Simulation summary

When TaZrYLu in No. 25 (-0.75% biaxial strain in the (001) plane) is calculated with SevenNet-l3i5 (machine-learned potential), the energy relative to the unstrained cell is 1.134 meV/atom and the mean in-plane stress, positive in tension is -0.964 GPa.

We ran GFN1-xTB (tight binding) on WS2 in No. 194 (+3.6% biaxial strain in the (0001) plane, other dimensions held) and found that its energy relative to the unstrained cell is 31.42 meV/atom and its mean in-plane stress, positive in tension is 7.649 GPa.

When CsCl in No. 221 (-3% biaxial strain in the (110) plane) is calculated with MS2, the energy relative to the unstrained cell is 9.059 meV/atom and the mean in-plane stress, positive in tension is -1.303 GPa.

We ran MACE-MPA-0 (machine-learned potential) on La5Sn3 in P63/mcm (+3% biaxial strain in the (10-10) plane) and found that its energy relative to the unstrained cell is 11.51 meV/atom and its mean in-plane stress, positive in tension is 1.909 GPa.

When inverse spinel Ga2MgO4 in No. 74 (-0.8% uniaxial strain along [010]) is calculated with r²SCAN, the energy relative to the unstrained cell is 0.575 meV/atom and the uniaxial stress, positive in tension is -2.280 GPa.

When YAgCs2Cl6 in No. 225 (+2% biaxial strain in the (001) plane) is calculated with LDA, the energy relative to the unstrained cell is 4.061 meV/atom and the mean in-plane stress, positive in tension is 1.081 GPa.

When Zn4GeSiO8 in No. 82 (+1.5% uniaxial strain along [100]) is calculated with PBEsol, the energy relative to the unstrained cell is 0.510 meV/atom and the uniaxial stress, positive in tension is 1.015 GPa.

We ran Stillinger-Weber (force field) on HgZn2CdSe2Te2 in No. 35 (+4.5% shear strain between [010] and [100]) and found that its energy relative to the unstrained cell is 3.426 meV/atom and its shear stress is 0.869 GPa.

We ran PBE on WHfO5 in No. 31 (-1% uniaxial strain along [001]) and found that its energy relative to the unstrained cell is 0.939 meV/atom and its uniaxial stress, positive in tension is -1.914 GPa.

When Pb4S3Se in No. 166 (-3% biaxial strain in the (0001) plane) is calculated with PET-OMat-S (machine-learned potential), the energy relative to the unstrained cell is 10.08 meV/atom and the mean in-plane stress, positive in tension is -2.028 GPa.

We ran PET-MAD-S 1.6 (machine-learned potential) on orthorhombic CuSe (+2.25% uniaxial strain along [001]) and found that its energy relative to the unstrained cell is 3.008 meV/atom and its uniaxial stress, positive in tension is 2.117 GPa.

We ran LDA on ZrCs2F4Br2 in No. 123 (-1% uniaxial strain along [001]) (remark: doubtful: it includes the strain energy of another functional's geometry) and found that its energy relative to the unstrained cell is -2.369 meV/atom.